Simulation summary

| crystal | space group | system | functional | remark | result |
|---|---|---|---|---|---|
| LaPS | Pnma | holes | HSE06 + spin-orbit coupling | - | Seebeck coefficient at room temperature and a carrier concentration of 1e+18 cm⁻³ 641 μV/K; Seebeck coefficient at room temperature and a carrier concentration of 1e+19 cm⁻³ 442 μV/K; Seebeck coefficient at room temperature and a carrier concentration of 1e+20 cm⁻³ 246 μV/K; Seebeck coefficient at room temperature and a carrier concentration of 1e+21 cm⁻³ 73 μV/K |
| aluminate sodalite Al₆Ca₄O₁₂Te | - | holes | HSE06 + spin-orbit coupling | The holes are so heavy that they may hop rather than move in bands, which the calculation assumes | Seebeck coefficient at room temperature and a carrier concentration of 1e+18 cm⁻³ 777 μV/K; Seebeck coefficient at room temperature and a carrier concentration of 1e+19 cm⁻³ 579 μV/K; Seebeck coefficient at room temperature and a carrier concentration of 1e+20 cm⁻³ 380 μV/K; Seebeck coefficient at room temperature and a carrier concentration of 1e+21 cm⁻³ 174 μV/K |
| monoclinic Al₂GaAs₃ | Cc, #9 | holes | r2SCAN + spin-orbit coupling | - | Seebeck coefficient at room temperature and a carrier concentration of 1e+18 cm⁻³ 478 μV/K; Seebeck coefficient at room temperature and a carrier concentration of 1e+19 cm⁻³ 285 μV/K; Seebeck coefficient at room temperature and a carrier concentration of 1e+20 cm⁻³ 126 μV/K; Seebeck coefficient at room temperature and a carrier concentration of 1e+21 cm⁻³ 47 μV/K |
| orthorhombic MgSrF₄ | Cmc2₁, #36 | electrons | r2SCAN + spin-orbit coupling | - | Seebeck coefficient at room temperature and a carrier concentration of 1e+18 cm⁻³ -421 μV/K; Seebeck coefficient at room temperature and a carrier concentration of 1e+19 cm⁻³ -229 μV/K; Seebeck coefficient at room temperature and a carrier concentration of 1e+20 cm⁻³ -77 μV/K |
| monoclinic GaSrBaGeN | P2₁/m, #11 | electrons | r2SCAN + spin-orbit coupling | The undoped crystal's own electrons and holes change the coefficient by 10 μV/K or more up to 10¹⁹ per cm³ at 300 K, up to 10²⁰ at 600 K and up to 10²⁰ at 900 K, and the second set's often at heavier doping and lower temperature too. Those values, of which some even have their sign reversed, hang on the gap, and on giving electrons and holes the same relaxation time. r2SCAN usually makes a gap too narrow. HSE06 gives these bands a gap of 0.37 eV | Seebeck coefficient at room temperature and a carrier concentration of 1e+18 cm⁻³ 76 μV/K; Seebeck coefficient at room temperature and a carrier concentration of 1e+19 cm⁻³ -196 μV/K; Seebeck coefficient at room temperature and a carrier concentration of 1e+20 cm⁻³ -120 μV/K; Seebeck coefficient at room temperature and a carrier concentration of 1e+21 cm⁻³ -28 μV/K |
| monoclinic AuSiAs | C2, #5 | electrons | r2SCAN + spin-orbit coupling | The undoped crystal's own electrons and holes change the coefficient by 10 μV/K or more up to 10¹⁸ per cm³ at 600 K and up to 10¹⁹ at 900 K, and the second set's often at heavier doping and lower temperature too. Those values hang on the gap, and on giving electrons and holes the same relaxation time. r2SCAN usually makes a gap too narrow. HSE06 gives these bands a gap of 0.78 eV | Seebeck coefficient at room temperature and a carrier concentration of 1e+18 cm⁻³ -515 μV/K; Seebeck coefficient at room temperature and a carrier concentration of 1e+19 cm⁻³ -324 μV/K; Seebeck coefficient at room temperature and a carrier concentration of 1e+20 cm⁻³ -158 μV/K; Seebeck coefficient at room temperature and a carrier concentration of 1e+21 cm⁻³ -45 μV/K |
| CrVO4-type InPO4 | Cmcm | electrons | r2SCAN + spin-orbit coupling | - | Seebeck coefficient at room temperature and a carrier concentration of 1e+18 cm⁻³ -370 μV/K; Seebeck coefficient at room temperature and a carrier concentration of 1e+19 cm⁻³ -183 μV/K; Seebeck coefficient at room temperature and a carrier concentration of 1e+20 cm⁻³ -54 μV/K |
| monoclinic Pb₆S₅ | C2/m, #12 | holes | r2SCAN + spin-orbit coupling | The undoped crystal's own electrons and holes change the coefficient by 10 μV/K or more up to 10²⁰ per cm³ at 300 K, up to 10²⁰ at 600 K and up to 10²¹ at 900 K, and the second set's often at heavier doping and lower temperature too. Those values, of which some even have their sign reversed, hang on the overlap, and on giving electrons and holes the same relaxation time. r2SCAN can close a real gap. HSE06 gives these bands no gap | Seebeck coefficient at room temperature and a carrier concentration of 1e+18 cm⁻³ -15 μV/K; Seebeck coefficient at room temperature and a carrier concentration of 1e+19 cm⁻³ -14 μV/K; Seebeck coefficient at room temperature and a carrier concentration of 1e+20 cm⁻³ 5 μV/K; Seebeck coefficient at room temperature and a carrier concentration of 1e+21 cm⁻³ 27 μV/K |
| monoclinic GeIrTe | P2₁/c, #14 | holes | r2SCAN + spin-orbit coupling | The undoped crystal's own electrons and holes change the coefficient by 10 μV/K or more up to 10¹⁸ per cm³ at 900 K, and the second set's often at heavier doping and lower temperature too. Those values hang on the gap, and on giving electrons and holes the same relaxation time. r2SCAN usually makes a gap too narrow. HSE06 gives these bands a gap of 1.32 eV | Seebeck coefficient at room temperature and a carrier concentration of 1e+18 cm⁻³ 505 μV/K; Seebeck coefficient at room temperature and a carrier concentration of 1e+19 cm⁻³ 313 μV/K; Seebeck coefficient at room temperature and a carrier concentration of 1e+20 cm⁻³ 154 μV/K; Seebeck coefficient at room temperature and a carrier concentration of 1e+21 cm⁻³ 58 μV/K |
| CdI2-type HfTe₂ | - | electrons | r2SCAN + spin-orbit coupling | The undoped crystal's own electrons and holes change the coefficient by 10 μV/K or more up to 10²¹ per cm³ at 300 K, up to 10²¹ at 600 K and up to 10²¹ at 900 K, and the second set's often at heavier doping and lower temperature too. Those values hang on the overlap, and on giving electrons and holes the same relaxation time. r2SCAN can close a real gap. HSE06 gives these bands no gap | Seebeck coefficient at room temperature and a carrier concentration of 1e+18 cm⁻³ -23 μV/K; Seebeck coefficient at room temperature and a carrier concentration of 1e+19 cm⁻³ -23 μV/K; Seebeck coefficient at room temperature and a carrier concentration of 1e+20 cm⁻³ -25 μV/K; Seebeck coefficient at room temperature and a carrier concentration of 1e+21 cm⁻³ -33 μV/K |
| monoclinic HfSe₃ | P2₁/m, #11 | holes | r2SCAN + spin-orbit coupling | The undoped crystal's own electrons and holes change the coefficient by 10 μV/K or more up to 10¹⁹ per cm³ at 600 K and up to 10²⁰ at 900 K, and the second set's often at heavier doping and lower temperature too. Those values, of which some even have their sign reversed, hang on the gap, and on giving electrons and holes the same relaxation time. r2SCAN usually makes a gap too narrow. HSE06 gives these bands a gap of 0.79 eV | Seebeck coefficient at room temperature and a carrier concentration of 1e+18 cm⁻³ 503 μV/K; Seebeck coefficient at room temperature and a carrier concentration of 1e+19 cm⁻³ 309 μV/K; Seebeck coefficient at room temperature and a carrier concentration of 1e+20 cm⁻³ 138 μV/K; Seebeck coefficient at room temperature and a carrier concentration of 1e+21 cm⁻³ 40 μV/K |
| monoclinic IrSbAs | P2₁/c, #14 | holes | HSE06 + spin-orbit coupling | - | Seebeck coefficient at room temperature and a carrier concentration of 1e+18 cm⁻³ 523 μV/K; Seebeck coefficient at room temperature and a carrier concentration of 1e+19 cm⁻³ 328 μV/K; Seebeck coefficient at room temperature and a carrier concentration of 1e+20 cm⁻³ 153 μV/K; Seebeck coefficient at room temperature and a carrier concentration of 1e+21 cm⁻³ 53 μV/K |
| MgPtAu2O4 | P2/m | electrons | r2SCAN + spin-orbit coupling | The undoped crystal's own electrons and holes change the coefficient by 10 μV/K or more up to 10¹⁹ per cm³ at 300 K, up to 10²⁰ at 600 K and up to 10²⁰ at 900 K, and the second set's often at heavier doping and lower temperature too. Those values, of which some even have their sign reversed, hang on the gap, and on giving electrons and holes the same relaxation time. r2SCAN usually makes a gap too narrow. HSE06 gives these bands a gap of 0.75 eV | Seebeck coefficient at room temperature and a carrier concentration of 1e+18 cm⁻³ 9 μV/K; Seebeck coefficient at room temperature and a carrier concentration of 1e+19 cm⁻³ -254 μV/K; Seebeck coefficient at room temperature and a carrier concentration of 1e+20 cm⁻³ -156 μV/K; Seebeck coefficient at room temperature and a carrier concentration of 1e+21 cm⁻³ -53 μV/K |
| tetragonal Sn₄CaTe₅ | I4/mmm, #139 | electrons | HSE06 + spin-orbit coupling | - | Seebeck coefficient at room temperature and a carrier concentration of 1e+18 cm⁻³ -334 μV/K; Seebeck coefficient at room temperature and a carrier concentration of 1e+19 cm⁻³ -161 μV/K; Seebeck coefficient at room temperature and a carrier concentration of 1e+20 cm⁻³ -69 μV/K; Seebeck coefficient at room temperature and a carrier concentration of 1e+21 cm⁻³ -40 μV/K |
| rhombohedral SnZnAsP | R3m, #160 | electrons | HSE06 + spin-orbit coupling | - | Seebeck coefficient at room temperature and a carrier concentration of 1e+18 cm⁻³ -184 μV/K; Seebeck coefficient at room temperature and a carrier concentration of 1e+19 cm⁻³ -78 μV/K; Seebeck coefficient at room temperature and a carrier concentration of 1e+20 cm⁻³ -79 μV/K |
| elpasolite-type N₂H₈NaInF₆ | - | electrons | HSE06 + spin-orbit coupling | - | Seebeck coefficient at room temperature and a carrier concentration of 1e+18 cm⁻³ -417 μV/K; Seebeck coefficient at room temperature and a carrier concentration of 1e+19 cm⁻³ -225 μV/K; Seebeck coefficient at room temperature and a carrier concentration of 1e+20 cm⁻³ -75 μV/K |
| HoAsO4 | I41/amd | holes | r2SCAN + spin-orbit coupling | - | Seebeck coefficient at room temperature and a carrier concentration of 1e+18 cm⁻³ 740 μV/K; Seebeck coefficient at room temperature and a carrier concentration of 1e+19 cm⁻³ 542 μV/K; Seebeck coefficient at room temperature and a carrier concentration of 1e+20 cm⁻³ 348 μV/K; Seebeck coefficient at room temperature and a carrier concentration of 1e+21 cm⁻³ 175 μV/K |
| orthorhombic Li₅NBr₂ | Immm, #71 | electrons | r2SCAN + spin-orbit coupling | - | Seebeck coefficient at room temperature and a carrier concentration of 1e+18 cm⁻³ -368 μV/K; Seebeck coefficient at room temperature and a carrier concentration of 1e+19 cm⁻³ -181 μV/K; Seebeck coefficient at room temperature and a carrier concentration of 1e+20 cm⁻³ -53 μV/K |
| trigonal Cd₂CaAs₂ | P3̄m1, #164 | holes | HSE06 + spin-orbit coupling | - | Seebeck coefficient at room temperature and a carrier concentration of 1e+18 cm⁻³ 416 μV/K; Seebeck coefficient at room temperature and a carrier concentration of 1e+19 cm⁻³ 246 μV/K; Seebeck coefficient at room temperature and a carrier concentration of 1e+20 cm⁻³ 102 μV/K; Seebeck coefficient at room temperature and a carrier concentration of 1e+21 cm⁻³ 32 μV/K |
| monoclinic Ti₄La₂O₁₁ | C2/c, #15 | holes | HSE06 + spin-orbit coupling | - | Seebeck coefficient at room temperature and a carrier concentration of 1e+18 cm⁻³ 728 μV/K; Seebeck coefficient at room temperature and a carrier concentration of 1e+19 cm⁻³ 530 μV/K; Seebeck coefficient at room temperature and a carrier concentration of 1e+20 cm⁻³ 333 μV/K; Seebeck coefficient at room temperature and a carrier concentration of 1e+21 cm⁻³ 141 μV/K |
| orthorhombic Mg₂PO₄Cl | Pna2₁, #33 | holes | HSE06 + spin-orbit coupling | The holes are so heavy that they may hop rather than move in bands, which the calculation assumes | Seebeck coefficient at room temperature and a carrier concentration of 1e+18 cm⁻³ 823 μV/K; Seebeck coefficient at room temperature and a carrier concentration of 1e+19 cm⁻³ 624 μV/K; Seebeck coefficient at room temperature and a carrier concentration of 1e+20 cm⁻³ 426 μV/K; Seebeck coefficient at room temperature and a carrier concentration of 1e+21 cm⁻³ 227 μV/K |
| rhombohedral Pb₅I₂F₈ | R3m, #160 | electrons | HSE06 + spin-orbit coupling | - | Seebeck coefficient at room temperature and a carrier concentration of 1e+18 cm⁻³ -629 μV/K; Seebeck coefficient at room temperature and a carrier concentration of 1e+19 cm⁻³ -430 μV/K; Seebeck coefficient at room temperature and a carrier concentration of 1e+20 cm⁻³ -232 μV/K; Seebeck coefficient at room temperature and a carrier concentration of 1e+21 cm⁻³ -40 μV/K |
| Ba(OCN)I | Pnma | holes | HSE06 + spin-orbit coupling | - | Seebeck coefficient at room temperature and a carrier concentration of 1e+18 cm⁻³ 622 μV/K; Seebeck coefficient at room temperature and a carrier concentration of 1e+19 cm⁻³ 424 μV/K; Seebeck coefficient at room temperature and a carrier concentration of 1e+20 cm⁻³ 233 μV/K; Seebeck coefficient at room temperature and a carrier concentration of 1e+21 cm⁻³ 62 μV/K |
| orthorhombic Sr₃As₂ | Pnma, #62 | electrons | r2SCAN + spin-orbit coupling | - | Seebeck coefficient at room temperature and a carrier concentration of 1e+18 cm⁻³ -334 μV/K; Seebeck coefficient at room temperature and a carrier concentration of 1e+19 cm⁻³ -174 μV/K; Seebeck coefficient at room temperature and a carrier concentration of 1e+20 cm⁻³ -126 μV/K; Seebeck coefficient at room temperature and a carrier concentration of 1e+21 cm⁻³ -67 μV/K |